According to vdW-DF-C09, the (10-11) surface of KTaO3 [R-3] (13.6 Å film) has an ionization energy of 5.59 eV.

According to HLE16, the (101) tetragonal scheelite bismuth vanadium tetraoxide surface (thickness t = 9.3 Å) has an ionization energy of 7.69 eV.

According to PBEsol+D3, the (100) ordered CsCl0.75Br0.25 surface [I4/mmm] (thickness t = 10.5 Å) has an ionization energy of 5.58 eV.

At the HSEsol level, the (11-20) MgPbSnSe3 surface [P3m1] (thickness t = 4.1 Å) shows an ionization energy of 5.54 eV.

At the TPSS level, the (010) surface of Pb3SSe2 [P21/m] (6.4 Å film) shows an ionization energy of 4.57 eV.

According to HSE06, the (101) Cs2PoCl2Br4 surface [I4/mmm] (thickness t = 18.8 Å) has an ionization energy of 6.90 eV.

According to r²SCAN, the (010) ordered Mg0.25Cd0.75S0.75Se0.25 surface [Cm] (thickness t = 8.3 Å) has an ionization energy of 6.34 eV.

According to r2SCAN+D3(BJ)-ATM, a sheet of Pd2GeO6 [C2/m] (3 layers) has an ionization energy of 8.21 eV.

According to r²SCAN, the (100) Ba4BiI5 surface [Immm] (thickness t = 10.3 Å) has an ionization energy of 3.27 eV.

According to HSE06, the (010) BaInTaO5 surface [C2/c] (thickness t = 9.7 Å) has an ionization energy of 6.05 eV.

At the HSE06 level, the (001) barium triselenide surface [Cmcm] (thickness t = 11.7 Å) shows an ionization energy of 5.05 eV.

At the PBEsol level, the (10-10) FrSnAs surface [P63mc] (thickness t = 7.3 Å) shows an ionization energy of 2.95 eV.

At the HSEsol level, the (001) KSmF4 surface [Pnma] (thickness t = 15.3 Å) shows an ionization energy of 7.79 eV.

At the mBEEF level, the (100) Mg2AgGaSe4 surface [I-42m] (thickness t = 8.9 Å) shows an ionization energy of 6.31 eV.

According to r²SCAN, the (10-11) Na4BaAs2 surface [R-3m] (thickness t = 12.8 Å) has an ionization energy of 2.08 eV.

At the MGGAC level, the (010) Ga2AlAsSe3 surface [Cm] (thickness t = 5.8 Å) (remark: doubtful: the cell's symmetry or starting geometry may have kept it from a lower structure) shows an ionization energy of 5.55 eV.

According to vdW-DF2, the point defect I_Se (2-fold site) in a sheet of GaSe2 (sublattice concentration 1/48) has an ionization energy of 5.06 eV.

At the HSE06 level, the (001) Sr2FeO3 surface [Immm] (thickness t = 12.4 Å) shows an ionization energy of 2.39 eV.

According to PBEsol, the (100) surface of BeCdSe2 [Pna21] (16.8 Å film) has an ionization energy of 5.86 eV.

According to PBEsol, the (010) surface of In3NP2 [Imm2] (11.9 Å film) has an ionization energy of 5.19 eV.

According to LDA, the (010) Ag2MnCr2S6 surface [C2/m] (thickness t = 15.4 Å) has an ionization energy of 5.11 eV.

According to r2SCAN+rVV10, the (101) surface of Ruddlesden-Popper Sr3Fe2O6 [I4/mmm] (3.7 Å film) (remark: not the ground state) has an ionization energy of 4.44 eV.

At the SG4 level, the (11-20) MgLa2NbO6 surface [R-3] (thickness t = 11.4 Å) shows an ionization energy of 3.23 eV.

At the r2SCAN+D4 level, the (11-20) CuInO3 surface [R3m] (thickness t = 6.8 Å) shows an ionization energy of 5.96 eV.

According to HSE03, the (10-10) Ba2NF surface [R-3m] (thickness t = 3.4 Å) has an ionization energy of 1.60 eV.

At the r²SCAN level, the (0001) surface of CdO [P63/mmc] (7.1 Å film) shows an ionization energy of 5.43 eV.

According to r2SCAN+SOC, the (001) IrInO4 surface [P21/c] (thickness t = 13.1 Å) has an ionization energy of 5.87 eV.

According to r2SCAN+D3(BJ), a free-standing 2D crystal of ordered Zr0.5Ti0.5S2 [P2/m] (1-layer-thick film) has an ionization energy of 6.43 eV.

According to PBEsol, the (11-20) ordered Sn0.4Ge0.6Se0.2Te0.8 surface [R3m] (thickness t = 6.4 Å) has an ionization energy of 4.61 eV.

At the r2SCAN+rVV10 level, a sheet of TiSnPtS6 [R3] (1 layer) (remark: doubtful) shows an ionization energy of 6.81 eV.

According to HSE06, the (110) ordered Mg0.5Zn0.5Se surface [I-42d] (thickness t = 6.2 Å) has an ionization energy of 6.50 eV.

According to PBEsol, the (10-10) surface of Ga2AlSb3 [P63mc] (11.2 Å film) has an ionization energy of 4.60 eV.